Relaxed structures from a DFT study of these cases:
- an N dangling bond (backed by three Ga) with added F near the interface of SiO2 on the polar faces of GaN
- an N dangling bond (backed by three Ga) near the interface of SiO2 on the polar faces of GaN

They can include metastable forms and reference structures, such as a clean host or a free molecule. Learned potentials proposed many of the starting structures, and made any amorphous part.

A periodic cell (FGa79H5N75O73Si33, charge +1, net moment 1 μB), relaxed in HSE06:
266
Lattice="11.4786 0 0 -0.4415 11.4701 0 0.483 -0.349 25.1699" pbc="T T T"
N 2.351 8.875 0.42
N 8.523 7.238 0.545
N 4.625 11.158 0.585
N 9.442 4.225 0.721
N 0.184 6.507 0.736
N 5.449 8.056 0.699
N 6.333 4.996 0.848
N 3.286 5.763 0.768
N 10.749 9.597 0.837
N 7.749 10.394 0.84
N 1.924 0.484 0.862
N 10.336 1.217 0.901
N 4.168 2.767 0.94
N 1.058 3.492 0.869
N 7.201 2.03 0.985
Ga 4.104 9.397 1.227
Ga 1.932 7.099 1.292
Ga 10.323 7.769 1.281
Ga 7.246 8.588 1.345
Ga 1.07 10.111 1.334
Ga 6.781 0.143 1.367
Ga 3.755 0.93 1.353
Ga 11.189 4.774 1.398
Ga 8.117 5.49 1.364
Ga 0.59 1.727 1.508
Ga 9.052 2.486 1.466
Ga 2.802 4.019 1.473
Ga 5.032 6.287 1.456
Ga 9.485 10.92 1.5
Ga 5.87 3.309 1.607
N 4.126 9.361 3.219
N 6.785 0.175 3.323
N 3.711 0.937 3.326
N 11.185 4.756 3.342
N 8.108 5.535 3.313
N 1.938 7.083 3.265
N 10.292 7.808 3.258
N 7.224 8.574 3.288
N 1.059 10.1 3.286
N 0.61 1.708 3.422
N 8.983 2.475 3.4
N 2.801 4.01 3.39
N 5.019 6.306 3.366
N 9.449 10.878 3.418
N 5.886 3.254 3.49
Ga 0.159 6.557 3.931
Ga 1.943 0.409 3.973
Ga 10.32 1.197 4.043
Ga 7.218 1.945 4.03
Ga 4.105 2.713 4.043
Ga 1.031 3.499 4.02
Ga 9.42 4.272 4.006
Ga 6.354 5.054 4.038
Ga 3.244 5.805 3.984
Ga 8.549 7.311 3.972
Ga 5.448 8.104 3.957
Ga 2.385 8.852 3.95
Ga 10.777 9.576 3.961
Ga 7.666 10.36 3.978
Ga 4.575 11.125 3.964
N 1.922 0.407 5.92
N 1.024 3.485 5.941
N 9.401 4.269 5.939
N 3.254 5.788 5.916
N 0.156 6.547 5.891
N 8.534 7.309 5.919
N 5.454 8.083 5.912
N 2.38 8.854 5.902
N 10.775 9.584 5.906
N 7.659 10.354 5.925
N 4.573 11.12 5.919
N 10.313 1.189 5.978
N 7.201 1.945 5.953
N 4.102 2.719 5.975
N 6.335 5.036 5.963
Ga 1.932 7.065 6.526
Ga 6.78 0.156 6.58
Ga 3.676 0.915 6.571
Ga 0.622 1.694 6.583
Ga 8.966 2.475 6.559
Ga 5.885 3.244 6.578
Ga 2.773 4.02 6.581
Ga 11.179 4.756 6.556
Ga 8.086 5.539 6.621
Ga 5.008 6.304 6.598
Ga 10.302 7.818 6.556
Ga 7.216 8.579 6.589
Ga 4.139 9.342 6.587
Ga 1.042 10.107 6.587
Ga 9.44 10.844 6.557
N 1.947 7.061 8.446
N 6.784 0.155 8.527
N 3.663 0.916 8.512
N 0.629 1.683 8.533
N 8.942 2.468 8.478
N 5.866 3.244 8.514
N 2.738 4.027 8.51
N 11.163 4.731 8.49
N 5.009 6.291 8.548
N 10.286 7.813 8.499
N 7.219 8.574 8.544
N 9.454 10.827 8.498
N 8.056 5.525 8.572
N 4.149 9.332 8.551
N 1.037 10.108 8.555
Ga 10.29 1.187 9.027
Ga 0.179 6.536 9.021
Ga 7.184 1.962 9.143
Ga 4.07 2.742 9.072
Ga 9.395 4.234 9.147
Ga 2.355 8.811 9.15
Ga 4.565 11.148 9.134
Ga 1.929 0.409 9.24
Ga 0.996 3.475 9.204
Ga 3.235 5.788 9.191
Ga 8.534 7.3 9.211
Ga 5.481 8.043 9.218
Ga 10.767 9.558 9.215
Ga 7.694 10.358 9.176
Ga 6.284 5.001 9.253
N 10.25 1.194 10.9
N 4 2.768 10.949
N 0.233 6.531 10.884
N 7.136 1.965 11.085
N 9.372 4.212 11.08
N 3.242 5.775 11.107
N 2.392 8.808 11.091
N 7.755 10.38 11.117
N 4.546 11.161 11.103
N 0.911 3.441 11.219
N 8.525 7.279 11.18
N 5.496 8.06 11.229
N 10.8 9.495 11.237
N 1.943 0.414 11.292
N 6.229 4.963 11.256
Ga 4.145 9.354 11.478
Ga 11.116 4.854 11.624
Ga 6.811 0.168 11.699
Ga 3.763 1.057 11.747
Ga 0.45 1.584 11.702
Ga 8.934 2.422 11.673
Ga 5.729 3.126 11.723
Ga 10.36 7.606 11.681
Ga 9.551 10.915 11.683
Ga 2.732 4.009 11.793
Ga 8.031 5.458 11.772
Ga 1.91 7.009 11.791
Ga 7.283 8.627 11.879
Ga 1.101 10.036 11.907
Ga 4.927 6.274 11.968
O 10.623 6.048 13.074
O 10.943 0.31 13.188
O 4.858 2.027 13.198
H 2.751 3.932 13.32
H 1.689 6.915 13.3
O 6.624 -0.183 13.428
O 8.928 1.969 13.425
O 8.178 5.305 13.559
O 1.433 9.696 13.642
O 7.409 8.936 13.668
O 4.798 6.357 13.792
Si 9.806 0.907 14.252
Si 9.593 5.565 14.253
Si 7.055 10.344 14.387
O 8.469 11.113 14.746
Si 4.918 2.382 14.807
O 6.024 3.582 14.888
O 3.152 8.033 14.922
Si 2.345 9.431 14.922
O 3.495 10.589 14.929
O 10.119 4.223 14.956
Si 3.922 6.629 15.12
O 3.471 2.872 15.331
O 2.805 5.445 15.296
O 9.591 6.785 15.313
O 10.563 1.653 15.466
O 5.372 1.143 15.723
O 0.95 3.476 15.668
O 6.066 10.2 15.675
Si 10.865 3.178 15.929
Si 2.459 3.993 15.911
Si 4.694 11.022 15.933
O 7.338 5.761 16.047
Si 6.742 4.242 16.183
O 1.454 9.483 16.253
O 4.761 6.716 16.548
Si 8.469 6.871 16.458
O 7.869 3.223 16.713
O 8.076 8.432 16.672
O 10.395 9.731 16.798
O 5.591 4.373 17.321
Si 0.39 9.445 17.431
O 4.192 10.719 17.44
O 10.32 3.314 17.466
O 2.574 4.104 17.497
Si 8.926 9.565 17.466
O 8.036 10.901 17.66
Si 5.241 5.867 17.864
O 9.069 6.41 17.888
Si 8.796 3.139 18.045
O 0.454 8.015 18.208
O 0.778 10.618 18.481
O 6.565 6.351 18.714
O 8.557 1.746 18.808
Si 4.811 -0.21 18.945
Si 2.709 4.826 18.91
O 4.032 5.761 18.93
Si 7.936 0.268 18.953
O 9.295 9.127 18.989
O 6.341 0.277 19.091
O 8.329 4.287 19.1
Si 8.099 5.891 19.077
O 3.89 1.116 19.153
O 1.433 5.752 19.255
Si 0.933 7.256 19.554
O 1.414 1.352 19.945
O 2.852 3.583 19.922
Si 1.055 -0.224 19.955
O 3.965 10.053 19.976
Si 2.897 1.991 20.086
O 2.172 8.076 20.192
Si 9.315 10.038 20.329
O 8.036 11.011 20.305
O 8.566 6.522 20.488
O 10.591 11.011 20.468
O 11.179 7.142 20.618
Si 2.79 9.393 20.887
O 1.624 10.517 20.993
Si 9.725 7.332 21.275
O 9.348 8.897 21.459
O 3.439 1.827 21.593
O 5.358 -0.007 22.287
O 3.201 8.95 22.417
Si 4.557 1.33 22.578
O 5.806 2.367 22.832
O 9.706 6.779 22.827
O 5.687 8.941 23.402
O 1.182 7.621 23.513
O 9.878 2.29 23.596
O 11.173 4.611 23.561
O 2.437 4.97 23.61
O 5.035 4.29 23.728
O 8.523 4.548 23.651
O 7.02 6.518 23.715
O 7.794 -0.308 23.752
O 1.138 1.194 23.765
O 4.405 6.789 23.761
Si 2.301 8.72 23.762
O 9.923 10.645 23.83
Ga 5.61 10.694 23.767
O 8.282 8.602 23.874
O 1.629 10.2 23.883
O 3.727 0.978 23.954
Ga 0.884 5.883 23.953
Si 8.619 7.037 23.978
Ga 10.863 0.895 24.092
Si 9.906 3.804 24.07
Ga 6.788 4.507 24.088
Si 5.772 7.57 24.116
Si 3.868 5.312 24.165
Si 8.461 10.152 24.237
Si 2.309 0.269 24.285
F 7.464 1.995 24.773
H 1.548 3.097 25.017
H 11.177 9.365 24.992
H 4.708 2.48 25.097

A periodic cell (FGa79H5N75O73Si33, charge +1, net moment 1 μB), relaxed in HSE06:
266
Lattice="11.4786 0 0 -0.4415 11.4701 0 0.483 -0.349 25.1699" pbc="T T T"
N 2.367 8.879 0.426
N 8.537 7.281 0.529
N 4.633 11.169 0.605
N 9.434 4.241 0.687
N 0.185 6.514 0.731
N 5.458 8.066 0.715
N 1.968 0.518 0.839
N 3.276 5.793 0.834
N 10.773 9.629 0.817
N 7.762 10.429 0.839
N 10.364 1.244 0.892
N 1.072 3.512 0.877
N 7.189 2.042 0.991
N 4.16 2.78 0.997
N 6.345 5.046 1.109
Ga 4.115 9.405 1.226
Ga 8.169 5.542 1.332
Ga 1.921 7.123 1.306
Ga 10.337 7.8 1.26
Ga 7.251 8.615 1.342
Ga 1.098 10.142 1.307
Ga 6.782 0.144 1.383
Ga 3.776 0.935 1.389
Ga 9.06 2.502 1.442
Ga 11.189 4.784 1.387
Ga 0.623 1.741 1.501
Ga 2.802 4.043 1.518
Ga 4.998 6.352 1.497
Ga 9.504 10.944 1.491
Ga 5.855 3.291 1.645
N 10.297 7.827 3.245
N 4.13 9.374 3.228
N 6.79 0.186 3.336
N 11.182 4.767 3.334
N 8.114 5.555 3.301
N 1.932 7.1 3.28
N 7.229 8.594 3.289
N 1.067 10.121 3.27
N 3.718 0.948 3.354
N 0.62 1.721 3.419
N 8.982 2.487 3.381
N 2.8 4.026 3.427
N 5.014 6.331 3.407
N 9.458 10.895 3.41
N 5.888 3.261 3.523
Ga 0.154 6.571 3.93
Ga 1.946 0.42 3.982
Ga 10.327 1.213 4.033
Ga 7.227 1.953 4.041
Ga 1.026 3.512 4.028
Ga 9.42 4.282 3.999
Ga 6.358 5.072 4.045
Ga 3.236 5.826 4.007
Ga 8.556 7.333 3.966
Ga 5.455 8.13 3.973
Ga 2.386 8.87 3.952
Ga 10.788 9.593 3.952
Ga 7.677 10.375 3.98
Ga 4.581 11.133 3.979
Ga 4.102 2.724 4.07
N 1.923 0.418 5.927
N 1.022 3.496 5.948
N 9.401 4.279 5.933
N 3.253 5.803 5.935
N 0.154 6.557 5.891
N 8.537 7.32 5.915
N 5.458 8.099 5.926
N 2.381 8.868 5.906
N 10.78 9.596 5.9
N 7.666 10.365 5.927
N 4.577 11.13 5.932
N 10.316 1.202 5.971
N 7.206 1.954 5.961
N 4.103 2.73 5.996
N 6.339 5.048 5.969
Ga 1.929 7.08 6.532
Ga 6.786 0.165 6.587
Ga 3.677 0.923 6.581
Ga 0.623 1.705 6.588
Ga 8.971 2.485 6.562
Ga 5.889 3.255 6.585
Ga 2.771 4.032 6.591
Ga 11.177 4.768 6.558
Ga 8.09 5.551 6.622
Ga 5.011 6.317 6.604
Ga 10.304 7.831 6.554
Ga 7.222 8.59 6.593
Ga 4.139 9.353 6.598
Ga 1.044 10.118 6.592
Ga 9.446 10.856 6.555
N 6.787 0.162 8.531
N 3.663 0.923 8.52
N 0.63 1.691 8.536
N 8.945 2.476 8.479
N 5.869 3.252 8.52
N 2.737 4.035 8.518
N 11.163 4.74 8.492
N 1.946 7.072 8.452
N 10.287 7.822 8.498
N 7.222 8.582 8.547
N 9.458 10.836 8.496
N 8.059 5.533 8.573
N 5.011 6.299 8.554
N 4.149 9.34 8.559
N 1.038 10.116 8.56
Ga 10.292 1.194 9.031
Ga 0.178 6.545 9.025
Ga 7.186 1.97 9.146
Ga 4.071 2.751 9.075
Ga 4.567 11.155 9.138
Ga 1.929 0.417 9.246
Ga 0.995 3.483 9.209
Ga 9.396 4.241 9.15
Ga 3.235 5.798 9.195
Ga 8.537 7.307 9.212
Ga 5.483 8.051 9.223
Ga 2.356 8.82 9.158
Ga 10.767 9.566 9.217
Ga 7.698 10.366 9.177
Ga 6.285 5.009 9.256
N 10.251 1.199 10.903
N 0.232 6.536 10.888
N 4 2.773 10.95
N 7.137 1.97 11.088
N 9.372 4.215 11.081
N 3.242 5.782 11.11
N 2.394 8.814 11.1
N 7.757 10.384 11.116
N 4.547 11.167 11.104
N 0.911 3.446 11.222
N 8.527 7.281 11.18
N 5.497 8.065 11.233
N 10.799 9.499 11.238
N 1.943 0.418 11.299
N 6.229 4.968 11.257
Ga 4.147 9.36 11.483
Ga 11.116 4.858 11.627
Ga 6.811 0.172 11.699
Ga 0.451 1.588 11.706
Ga 8.935 2.426 11.677
Ga 5.729 3.131 11.723
Ga 10.36 7.611 11.684
Ga 9.552 10.919 11.684
Ga 3.764 1.062 11.75
Ga 2.733 4.014 11.794
Ga 8.031 5.461 11.772
Ga 1.91 7.013 11.795
Ga 7.285 8.629 11.875
Ga 1.099 10.039 11.915
Ga 4.927 6.277 11.972
O 10.621 6.043 13.078
O 10.943 0.312 13.19
O 4.856 2.015 13.193
H 2.753 3.933 13.32
H 1.683 6.908 13.303
O 8.924 1.964 13.426
O 6.182 11.275 13.424
O 8.176 5.293 13.557
O 1.407 9.679 13.649
O 7.419 8.927 13.663
O 4.793 6.351 13.795
Si 9.803 0.903 14.253
Si 9.59 5.556 14.253
Si 7.058 10.334 14.381
O 8.468 11.105 14.743
Si 4.91 2.365 14.802
O 6.013 3.567 14.884
O 3.135 8.016 14.923
Si 2.331 9.415 14.923
O 3.489 10.568 14.908
O 10.112 4.215 14.961
Si 3.909 6.615 15.12
O 3.459 2.85 15.318
O 2.796 5.426 15.288
O 9.581 6.777 15.312
O 10.553 1.644 15.472
O 5.364 1.122 15.712
O 0.94 3.462 15.668
O 6.063 10.181 15.662
Si 10.855 3.168 15.934
Si 2.452 3.974 15.903
Si 4.689 10.999 15.914
O 7.322 5.749 16.04
Si 6.73 4.229 16.178
O 1.451 9.469 16.261
Si 8.454 6.857 16.452
O 4.741 6.698 16.552
O 7.858 3.211 16.708
O 8.065 8.417 16.67
O 10.387 9.716 16.789
O 5.579 4.356 17.316
Si 0.378 9.422 17.432
O 4.189 10.682 17.415
O 10.305 3.3 17.471
O 2.577 4.079 17.486
Si 8.92 9.551 17.46
O 8.027 10.886 17.653
Si 5.221 5.846 17.865
O 9.052 6.386 17.881
Si 8.78 3.119 18.042
O 0.424 7.984 18.198
O 0.764 10.589 18.489
O 6.547 6.33 18.713
O 8.533 1.728 18.806
Si 4.796 -0.248 18.922
Si 7.922 0.242 18.949
Si 2.692 4.792 18.905
O 4.017 5.73 18.935
O 9.291 9.111 18.98
O 6.326 0.242 19.085
O 3.87 1.077 19.104
O 8.306 4.264 19.101
Si 8.081 5.871 19.067
O 1.409 5.714 19.237
Si 0.911 7.22 19.54
O 2.833 3.546 19.909
O 3.948 10.008 19.937
Si 1.058 -0.264 19.97
O 1.426 1.309 19.981
Si 2.913 1.952 20.079
O 2.159 8.034 20.157
Si 9.312 10.015 20.325
O 8.032 10.989 20.299
O 8.547 6.493 20.48
O 10.588 10.986 20.477
O 11.164 7.097 20.616
Si 2.792 9.34 20.867
O 1.618 10.455 20.997
Si 9.707 7.296 21.272
O 9.347 8.866 21.445
O 3.526 1.801 21.55
O 5.227 -0.144 22.316
O 3.216 8.844 22.371
Si 4.692 1.339 22.515
O 5.97 2.325 22.513
O 9.652 6.741 22.823
Ga 6.711 3.698 23.337
O 5.688 8.921 23.449
O 11.096 4.674 23.547
O 1.193 7.633 23.549
O 9.925 2.275 23.577
O 8.352 4.325 23.646
O 7.779 -0.277 23.746
O 1.22 1.211 23.743
O 2.488 4.941 23.674
O 7.064 6.565 23.713
Si 2.348 8.715 23.746
O 4.423 6.758 23.771
Ga 5.604 10.671 23.763
O 9.94 10.697 23.823
O 3.829 1.136 23.945
O 8.347 8.679 23.856
O 1.807 10.252 23.852
Si 9.861 3.793 24.034
Ga 0.911 5.87 23.95
Si 8.589 7.112 23.965
Ga 10.953 0.915 24.083
O 5.17 4.301 24.052
Si 5.804 7.527 24.118
Si 3.926 5.295 24.245
Si 8.475 10.218 24.234
Si 2.439 0.336 24.251
F 7.375 1.96 24.769
H 1.596 3.121 25.025
H 11.188 9.391 24.972
H 4.659 2.487 25.153

A periodic cell (FGa79H5N75O73Si33), relaxed in HSE06:
266
Lattice="11.4786 0 0 -0.4415 11.4701 0 0.483 -0.349 25.1699" pbc="T T T"
N 8.475 7.194 0.519
N 2.324 8.863 0.459
N 4.613 11.131 0.598
N 9.405 4.171 0.701
N 3.245 5.748 0.738
N 0.147 6.498 0.743
N 5.428 8.024 0.696
N 6.267 4.874 0.756
N 10.721 9.573 0.838
N 7.733 10.367 0.846
N 1.905 0.462 0.87
N 10.32 1.209 0.91
N 1.029 3.476 0.858
N 4.137 2.731 0.963
N 7.235 1.97 1.082
Ga 4.092 9.364 1.222
Ga 8.034 5.425 1.266
Ga 1.906 7.079 1.287
Ga 10.268 7.743 1.262
Ga 7.22 8.551 1.319
Ga 1.043 10.092 1.329
Ga 6.765 0.097 1.38
Ga 3.736 0.893 1.351
Ga 2.781 4.005 1.436
Ga 11.145 4.754 1.364
Ga 5.024 6.214 1.375
Ga 0.582 1.709 1.501
Ga 9.062 2.467 1.54
Ga 9.467 10.904 1.491
Ga 5.854 3.244 1.609
N 4.109 9.335 3.225
N 6.769 0.143 3.344
N 3.694 0.905 3.336
N 11.161 4.736 3.326
N 8.075 5.501 3.265
N 5.005 6.269 3.319
N 1.918 7.059 3.266
N 10.264 7.785 3.252
N 7.206 8.55 3.278
N 1.035 10.078 3.292
N 0.598 1.687 3.424
N 2.782 3.987 3.372
N 9.433 10.86 3.419
N 8.985 2.455 3.461
N 5.872 3.212 3.5
Ga 0.137 6.535 3.908
Ga 8.52 7.272 3.938
Ga 5.429 8.065 3.923
Ga 2.366 8.829 3.938
Ga 1.927 0.385 3.967
Ga 7.206 1.914 4.037
Ga 4.083 2.687 4.028
Ga 1.013 3.484 4
Ga 9.397 4.269 3.996
Ga 6.334 5.024 4.006
Ga 3.234 5.78 3.953
Ga 10.754 9.55 3.95
Ga 7.651 10.328 3.97
Ga 4.559 11.095 3.963
Ga 10.317 1.169 4.054
N 1.908 0.387 5.921
N 1.008 3.469 5.932
N 9.385 4.258 5.938
N 6.319 5.015 5.946
N 3.242 5.769 5.899
N 0.14 6.529 5.881
N 8.516 7.284 5.902
N 5.438 8.058 5.896
N 2.364 8.836 5.899
N 10.758 9.562 5.903
N 7.647 10.331 5.926
N 4.559 11.098 5.926
N 10.303 1.166 5.992
N 7.187 1.922 5.964
N 4.084 2.699 5.97
Ga 8.955 2.46 6.547
Ga 11.164 4.74 6.541
Ga 1.918 7.045 6.505
Ga 10.282 7.796 6.538
Ga 6.768 0.132 6.574
Ga 3.662 0.896 6.562
Ga 0.613 1.678 6.575
Ga 5.868 3.226 6.563
Ga 2.759 4.003 6.563
Ga 8.066 5.522 6.606
Ga 4.994 6.282 6.577
Ga 7.2 8.554 6.569
Ga 4.125 9.318 6.574
Ga 1.026 10.087 6.575
Ga 9.426 10.82 6.553
N 1.936 7.047 8.433
N 6.774 0.139 8.528
N 3.652 0.901 8.51
N 0.619 1.67 8.529
N 8.932 2.456 8.472
N 5.853 3.231 8.507
N 2.726 4.013 8.501
N 11.152 4.717 8.481
N 4.997 6.276 8.538
N 10.272 7.799 8.491
N 7.207 8.559 8.534
N 4.137 9.317 8.547
N 9.443 10.81 8.5
N 8.042 5.513 8.565
N 1.025 10.094 8.551
Ga 10.279 1.173 9.015
Ga 0.168 6.523 9.003
Ga 7.173 1.95 9.13
Ga 4.058 2.73 9.06
Ga 9.383 4.223 9.132
Ga 2.343 8.797 9.138
Ga 4.555 11.133 9.124
Ga 1.917 0.395 9.229
Ga 0.986 3.462 9.191
Ga 6.271 4.987 9.242
Ga 3.222 5.776 9.177
Ga 8.521 7.287 9.2
Ga 5.471 8.028 9.205
Ga 10.757 9.543 9.206
Ga 7.683 10.341 9.168
N 10.241 1.185 10.891
N 3.992 2.76 10.942
N 0.226 6.522 10.868
N 7.129 1.958 11.076
N 9.362 4.206 11.068
N 3.232 5.768 11.098
N 2.38 8.802 11.085
N 7.747 10.37 11.114
N 4.539 11.152 11.103
N 0.902 3.432 11.21
N 8.515 7.273 11.176
N 5.49 8.053 11.222
N 10.795 9.486 11.241
N 1.935 0.407 11.285
N 6.22 4.957 11.252
Ga 4.135 9.342 11.465
Ga 11.108 4.845 11.605
Ga 6.804 0.161 11.692
Ga 3.754 1.05 11.733
Ga 0.441 1.575 11.693
Ga 8.927 2.415 11.659
Ga 5.722 3.12 11.716
Ga 10.353 7.598 11.667
Ga 9.544 10.908 11.674
Ga 2.723 4 11.783
Ga 8.023 5.451 11.764
Ga 1.899 7.002 11.778
Ga 7.274 8.622 11.881
Ga 1.098 10.032 11.912
Ga 4.917 6.27 11.956
O 10.625 6.043 13.056
O 10.951 0.321 13.178
O 4.868 2.046 13.197
H 2.737 3.931 13.311
H 1.676 6.934 13.29
O 6.638 -0.159 13.43
O 8.942 1.987 13.418
O 8.183 5.302 13.552
O 7.394 8.949 13.671
O 1.461 9.749 13.654
O 4.782 6.386 13.779
Si 9.818 0.923 14.243
Si 9.599 5.575 14.241
Si 7.062 10.364 14.391
O 8.485 11.125 14.736
Si 4.936 2.415 14.802
O 6.038 3.621 14.876
O 3.139 8.062 14.925
Si 2.363 9.477 14.943
O 10.133 4.245 14.96
O 3.525 10.621 14.959
Si 3.913 6.659 15.113
O 3.488 2.903 15.322
O 2.801 5.47 15.292
O 9.602 6.816 15.277
O 10.575 1.673 15.455
O 5.4 1.185 15.725
O 0.964 3.492 15.677
O 6.086 10.24 15.691
Si 10.878 3.196 15.929
Si 2.473 4.016 15.915
O 7.351 5.815 16.025
Si 4.719 11.067 15.964
Si 6.758 4.292 16.166
O 1.491 9.551 16.286
Si 8.494 6.919 16.436
O 4.764 6.752 16.53
O 7.886 3.275 16.7
O 8.148 8.49 16.66
O 10.454 9.833 16.841
O 5.607 4.418 17.302
O 10.33 3.332 17.463
O 2.605 4.125 17.496
Si 0.448 9.555 17.488
Si 8.98 9.622 17.483
O 4.222 10.792 17.474
O 8.07 10.945 17.674
Si 5.25 5.909 17.849
O 9.091 6.439 17.858
Si 8.803 3.18 18.04
O 0.492 8.13 18.274
O 0.855 10.751 18.514
O 6.582 6.403 18.677
O 8.558 1.793 18.809
Si 2.724 4.857 18.91
O 4.046 5.799 18.915
Si 4.849 -0.186 19.004
Si 7.977 0.299 18.98
O 9.339 9.174 19.002
O 6.388 0.277 19.135
O 8.336 4.335 19.085
Si 8.112 5.942 19.052
O 1.441 5.794 19.207
O 3.947 1.14 19.252
Si 0.96 7.291 19.581
O 2.867 3.633 19.931
Si 1.145 -0.165 20.032
O 3.999 10.038 19.981
O 1.563 1.387 20.191
Si 3.046 2.067 20.239
O 2.224 8.057 20.228
Si 9.387 10.08 20.35
O 8.111 11.06 20.323
O 8.575 6.596 20.442
O 10.658 11.062 20.479
O 11.199 7.136 20.631
Si 2.843 9.381 20.922
O 1.664 10.482 21.033
Si 9.736 7.348 21.281
O 9.424 8.929 21.466
O 3.796 2.109 21.657
O 5.314 0.026 22.308
O 3.242 8.937 22.439
Si 4.755 1.455 22.754
O 9.637 6.74 22.798
O 5.926 2.31 23.421
O 5.733 8.957 23.411
O 9.959 2.3 23.47
O 4.993 4.592 23.519
O 1.165 7.647 23.524
O 11.066 4.677 23.577
O 2.364 5.033 23.591
O 7.803 -0.314 23.745
O 8.389 4.426 23.653
O 6.974 6.57 23.667
Ga 5.613 10.706 23.736
O 1.141 1.167 23.767
O 4.245 6.967 23.844
Si 2.338 8.691 23.783
Ga 6.629 3.963 23.949
Si 8.535 7.022 23.942
O 8.356 8.611 23.866
O 1.677 10.182 23.895
O 9.929 10.658 23.857
O 3.714 1.004 23.976
Si 9.831 3.782 24.028
Ga 0.815 5.914 23.951
Ga 10.862 0.909 24.092
Si 3.804 5.415 24.112
Si 5.741 7.564 24.096
Si 8.464 10.15 24.24
Si 2.327 0.257 24.281
F 7.825 1.91 24.863
H 1.521 3.068 25.007
H 11.155 9.345 24.993
H 4.724 2.401 25.119
